Computed values

vdW-DF3-opt1 predicts that C14 Laves phase ScTc2 in P63/mmc has a near-Fermi-level density of states (DOS, window half-width ≈ 0.4 eV) of 0.943 states/eV per atom.

LDA gives S substituting for Se in Zr5Pb3Se in P63/mcm (1 in 4) a near-Fermi-level density of states (DOS, window half-width ≈ 0.4 eV) of 0.553 states/eV per atom.

r2SCAN gives Mo3 Nb4 Ru1 in Pmmm a length of lattice vector a of 3.197 Å, a unit cell dimension b of 4.543 Å, a lattice parameter c of 9.067 Å, a D_calc of 9.588 g/cm^3, a mean nearest-neighbour distance of 2.760 Å and an average distance between Ru and its 8 nearest neighbours of 2.771 Å.

PBEsol gives a (1 0 1) slab of Al1 Co3 Pt2 in P4/mmm (thickness t = 10.4 Å) a γ_surf of 2.37 J/m2.

BLYP predicts that a neutral Ge vacancy (next to 5 Ge, 4 Nb and 1 Ti) in TiNb2Ge6 in C222 (36-atom cell, from the pure elements) (remark: doubtful: it includes the strain energy of another functional's geometry) has a ΔE_f of 0.57 eV.

GW (G0W0 from r2SCAN) predicts that the point defect Br_B (5-fold site) in B4 Mg1 in Pnma (substituted fraction x = 1/32) has a calculated width of the largest electronic gap close to E_F of 1.053 eV and a calculated highest occupied to lowest unoccupied eigenvalue gap of 1.053 eV.

HSE06 predicts that the (100) surface of Ta4Pt in I4/m (7.1 Å film) has a calculated bandgap energy of 0.00 eV.

HSE06 gives Ge1 In1 La3 in Fmmm a near-Fermi-level density of states (DOS, window half-width ≈ 0.2 eV) of 0.620 states/eV per atom.

vdW-DF2 predicts that a (1 0 0) slab of Cu4 Mn1 S5 in I-4 (thickness t = 12.1 Å) has a total magnetic moment per atom of 0.11 μB/atom.

PBEsol gives Ga substituting for V in A15 V3Au in Pm-3n (1 in 24) a near-Fermi-level density of states (DOS, window half-width ≈ 0.4 eV) of 1.289 states/eV per atom.

PBEsol predicts that the neutral point defect C_i in Al1 Hf1 Pd14 in P4/mmm (32-atom cell, μ_i = μ_i(pure element)) has a ΔE_f of 0.65 eV.

r2SCAN predicts that the neutral point defect Va_Ru (site 4 of 4) in Al5 Ru8 Ti3 in I4mm (32-site supercell) has an average outward movement of the atoms coordinating the defect site of 0.008 Å and a largest atomic shift in the host crystal of 0.021 Å.

r2SCAN gives the point defect Mg_Al in Al2 Se4 Zn1 in I-42m (substituted fraction x = 1/10) a length of lattice vector a of 5.458 Å, a lattice parameter c of 11.38 Å, an average distance from the dopant site to its 4 nearest neighbors of 2.557 Å and a lattice volume change on a per-atom basis of 0.976 %.

EAM (force field) gives Co1 Cu1 in R-3m a lowest Γ-point phonon frequency excluding acoustic modes (imaginary reported as negative) of 81.36 cm^-1.

PBEsol gives Sn substituting for Ge (site 3 of 3) in Sr2Pt3ZnGe4 in C222 (1 in 12) a substitutional energy of -0.13 eV.

r2SCAN gives the neutral point defect Va_Zr in ordered Zr0.5Ti0.5Fe in P4/mmm (32-atom cell, μ_i = μ_i(pure element)) a ΔE_f of 3.05 eV.

r2SCAN predicts that the (11-20) surface of Ba2PtPdGa6 in R-3m (13.1 Å film) has a vacuum work function of 3.65 eV.

HSE06 predicts that the point defect Ta_Nb (site 1 of 2) in C1 Nb1 in P63/mmc (substituted fraction x = 1/24) has a near-Fermi-level density of states (DOS, window half-width ≈ 0.4 eV) of 0.319 states/eV per atom.

HISS gives the (010) surface of MgHg4Te5 in R3m (9.2 Å film) a calculated bandgap energy of 1.81 eV.

HSE06+D3(BJ) predicts that a two-dimensional crystal of Br6 Mg1 Sc2 in C2/m (2-layer-thick film) has a vacuum work function of 3.55 eV.

HSE06 gives Br2 Cl6 Cs3 Ge2 Rb1 in Amm2 a mean atomic volume of 35.5 Å3/atom.

r2SCAN+D4 gives the neutral point defect Cu_i in Cd4 Te7 Zn3 in Imm2 (28-atom cell, μ_i = μ_i(pure element)) (remark: doubtful: it includes the strain energy of another functional's geometry) a ΔE_f of 2.11 eV.

TM gives Ag2 Fe1 S4 Sn1 in Pmn21 (remark: not the ground state) a largest local magnetic moment (spin contribution) of 3.172 μB.

SG4 gives Pd substituting for Au in Y2Rh3Au in R-3m (1 in 4) a near-Fermi-level density of states (DOS, window half-width ≈ 0.4 eV) of 0.808 states/eV per atom.